Computed values

DFT-r2SCAN predicts that cubic ordered AlTe0.75S0.25 (Pm-3m) has a volume of 23 Å³ per atom.